## ordered GeSe0.5Te0.5 (space group Pmm2)
DFT-PBEsol results
E_form: -0.14 eV per atom